Computed values

[DFT-PBE] monoclinic ZrTiV2Co4Si4 [Pm], (001) in-plane biaxial strain of +2%: density of states N(E) averaged over approximately E_F ± 0.4 eV = 0.847 states/eV per atom, ΔE vs. the undeformed cell = 10.08 meV per atom, average in-plane stress (σ_xx + σ_yy)/2 (tensile > 0) = 6.072 GPa
[PBE+D3(BJ)] trigonal TiSnTe4 [P-3m1]: density of states N(E) averaged over approximately E_F ± 0.4 eV = 0.582 states/eV per atom
[DFT (r2SCAN)] tetragonal Sr3NbTi2O9 [P4/mmm] (remark: doubtful): density of states N(E) averaged over approximately E_F ± 0.4 eV = 0.184 states/eV per atom
[GFN1-xTB (tight binding)] Ti5S8 [C2/m], +2.4% biaxial strain in the (001) plane (remark: doubtful: it relaxed to a cell whose proportions differ from the given one's by over 8%): density of states N(E) averaged over approximately E_F ± 0.4 eV = 1.578 states/eV per atom, ΔE vs. the undeformed cell = 9.147 meV per atom, average in-plane stress (σ_xx + σ_yy)/2 (tensile > 0) = 2.937 GPa
[DFT-PBE] monoclinic AgTiS2 [C2/m]: density of states N(E) averaged over approximately E_F ± 0.4 eV = 0.386 states/eV per atom
[DFT-PBE] cubic CoFe2O4 [Fd-3m], (001) in-plane biaxial strain of -3%: density of states N(E) averaged over approximately E_F ± 0.4 eV = 0.755 states/eV per atom, degree of spin polarisation around E_F = -93.46 %, maximum atom-resolved spin moment = 2.250 μ_B
[DFT-PBEsol] monoclinic Ta5TiC3Si3 [Cm], (001) in-plane biaxial strain of -1.5%: density of states N(E) averaged over approximately E_F ± 0.4 eV = 0.415 states/eV per atom, ΔE vs. the undeformed cell = 6.080 meV per atom, average in-plane stress (σ_xx + σ_yy)/2 (tensile > 0) = -4.697 GPa
[DFT (LDA)] trigonal MoReS4 [P-3m1], under 6 GPa (remark: doubtful): density of states N(E) averaged over approximately E_F ± 0.4 eV = 0.419 states/eV per atom